PET-OMAD-S (machine-learned potential) predicts that a Pd3S(100) slab [No. 63] (t_film = 3.7 Å) has a γ_surf of 1.52 J/m^2. r²SCAN predicts that a Zr6NbRh5(001) slab [No. 71] (t_film = 6.9 Å) has a γ_surf of 1.68 J/m^2. r2SCAN+D4 predicts that an Ag4Cu3(001) slab [No. 12] (t_film = 7.5 Å) has a γ_surf of 1.31 J/m^2. MACE-MPA-0 (machine-learned potential) gives the (100) surface of CdHg2SeTe2 [Imm2] (9.0 Å film) a γ_surf of 0.12 J/m^2. PBEsol gives an In6P5As(100) slab [No. 5] (t_film = 6.3 Å) a γ_surf of 0.73 J/m^2. HISS predicts that the (100) surface of ZrS2 [P21/m] (19.2 Å film) (remark: doubtful: it includes the strain energy of another functional's geometry) has a γ_surf of 0.22 J/m^2. PET-OMat-S (machine-learned potential) predicts that a MgScZnIn(110) slab [No. 216] (t_film = 7.2 Å) has a γ_surf of 0.73 J/m^2. r²SCAN predicts that a Zr3Zn4In2(010) slab [No. 12] (t_film = 6.6 Å) has a γ_surf of 1.58 J/m^2. PBEsol predicts that a Ti3Nb2Ru5(110) slab [No. 10] (t_film = 11.2 Å) has a γ_surf of 2.86 J/m^2. r2SCAN+rVV10 gives a BaPbHgO2Br2(010) slab [No. 8] (t_film = 8.2 Å) a γ_surf of 0.49 J/m^2. SOGGA gives the (110) surface of ScPtNiSn [F-43m] (9.0 Å film) (remark: doubtful: it includes the strain energy of another functional's geometry) a γ_surf of 1.39 J/m^2. vdW-DF predicts that an In2GaN3(10-10) slab [No. 164] (t_film = 5.5 Å) (remark: doubtful: it includes the strain energy of another functional's geometry) has a γ_surf of 1.66 J/m^2. LDA gives a NiSiP2(11-20) slab [No. 156] (t_film = 3.4 Å) (remark: doubtful: it includes the strain energy of another functional's geometry) a γ_surf of 1.13 J/m^2. PBEsol predicts that a NbPt3Al2(101) slab [No. 123] (t_film = 5.5 Å) has a γ_surf of 1.79 J/m^2. HSE06 gives the (11-20) surface of RbNaPb2As2 [P3m1] (6.4 Å film) a γ_surf of 0.34 J/m^2. r2SCAN+D3(BJ)-ATM gives a KAg2VO4(100) slab [No. 121] (t_film = 14.5 Å) a γ_surf of 0.54 J/m^2. HISS predicts that a Ti5WGe2Si2(010) slab [No. 65] (t_film = 8.7 Å) (remark: doubtful: it includes the strain energy of another functional's geometry) has a γ_surf of 1.43 J/m^2. r2SCAN+SOC predicts that a Pt3Cu4(001) slab [No. 139] (t_film = 12.1 Å) (remark: doubtful: it includes the strain energy of another functional's geometry) has a γ_surf of 1.97 J/m^2. MEAM (force field) predicts that a Pt3Al2(0001) slab [No. 194] (t_film = 13.0 Å) has a γ_surf of 1.37 J/m^2. r²SCAN predicts that the (110) surface of Y3AgCu2 [P4/mmm] (4.9 Å film) has a γ_surf of 1.11 J/m^2. PBEsol predicts that a ThRuSi3(100) slab [No. 107] (t_film = 8.4 Å) has a γ_surf of 1.66 J/m^2. SevenNet-l3i5 (machine-learned potential) gives a MgAl2B6(10-10) slab [No. 191] (t_film = 9.1 Å) a γ_surf of 2.32 J/m^2. MS0 gives a MgLaZn2In(100) slab [No. 119] (t_film = 8.8 Å) (remark: doubtful: it includes the strain energy of another functional's geometry) a γ_surf of 1.09 J/m^2. LDA gives a TiMoC(11-20) slab [No. 160] (t_film = 9.1 Å) (remark: doubtful: it includes the strain energy of another functional's geometry) a γ_surf of 3.41 J/m^2. r²SCAN predicts that a BaFeP(101) slab [No. 129] (t_film = 10.6 Å) (remark: doubtful: the cell isn't fully relaxed) has a γ_surf of 0.67 J/m^2. HSE06 predicts that the (010) surface of MgCd2S3 [Cmc21] (10.6 Å film) has a γ_surf of 0.44 J/m^2. PBEsol gives a heazlewoodite-type nickel subselenide(10-10) slab (t_film = 8.6 Å) a γ_surf of 1.05 J/m^2. r2SCAN+SOC gives the (110) surface of HfAlC2 [P4/mmm] (6.8 Å film) a γ_surf of 1.37 J/m^2. PBEsol predicts that a LaPt2Ge(100) slab [No. 62] (t_film = 11.4 Å) has a γ_surf of 1.49 J/m^2. HSE06 gives a BeCdSn2As4(100) slab [No. 82] (t_film = 8.7 Å) a γ_surf of 0.78 J/m^2. MACE-MPA-0+D3(BJ) (machine-learned potential) predicts that the (010) surface of Na2HOBr [P21/m] (7.4 Å film) has a γ_surf of 0.51 J/m^2. HSE06 predicts that the (11-20) surface of CaPuO4 [R-3m] (7.7 Å film) (remark: doubtful: it includes the strain energy of another functional's geometry) has a γ_surf of 0.55 J/m^2.